DFT results

r2SCAN predicts that a Ga atom (bonded to 4 O at 1.78 to 1.87 Å) in a-Ga-Zn-O (cation ratio Ga:Zn = 5:1) (no defects, quench #5) (remark: such values missed their lab check; a learned potential made the glass; the sign means little, as η is near 1) has a quadrupole coupling C_Q of ⁷¹Ga of -16.2 MHz and a field-gradient asymmetry η of 0.99.
r2SCAN gives a Ga atom (bonded to 4 O at 1.81 to 1.96 Å) (the higher in coupling of 2 such) in a-Ga-Zn-O (cation ratio Ga:Zn = 2:1) (no defects, quench #4) (remark: such values missed their lab check; a learned potential made the glass) a quadrupole coupling C_Q of ⁷¹Ga of 25.5 MHz and a field-gradient asymmetry η of 0.37.
HSE06 on r²SCAN geometries predicts that a Ga atom (bonded to 5 O at 1.90 to 1.98 Å) in a-In-Ga-O (cation ratio In:Ga = 1:5) (no defects, quench #7) (remark: such values missed their lab check; a learned potential made the glass) has a quadrupole coupling C_Q of ⁷¹Ga of 14.2 MHz.
HSE06 on r²SCAN geometries gives a Ga atom (with a share of the trapped electrons; neighbours O at 1.88, 2.01, 2.04 and 2.34 Å; nearest metal Ga at 2.64 Å; 1.67 Å from the defect) at an O vacancy (charge 0; the missing O was bonded to 3 Ga; nearest metals Ga at 1.7 Å, Ga at 1.7 Å, Ga at 2.1 Å, Ga at 3.1 Å and Ga at 3.2 Å) in amorphous Ga2O3 (remark: such values missed their lab check; a learned potential made the glass) a quadrupole coupling C_Q of ⁷¹Ga of -27.6 MHz and a field-gradient asymmetry η of 0.20.
r2SCAN gives a Ga atom (bonded to 4 O at 1.81 to 1.86 Å) in a-In-Ga-O (cation ratio In:Ga = 1:2) (no defects, quench #8) (remark: such values missed their lab check; a learned potential made the glass) a quadrupole coupling C_Q of ⁷¹Ga of 13.9 MHz and a field-gradient asymmetry η of 0.37.